{"compound": "ZrI3", "space_group": "P63/mcm", "method": "rev-vdW-DF2", "remark": "has imaginary modes", "energy of a Pmmn structure above this one [eV/atom]": 0.003}